compound; space group; method; density [g/cm³]; energy above competing phases [meV/atom]
monoclinic CrSiO3(OH); Pm; r2SCAN+U; 4.41; 130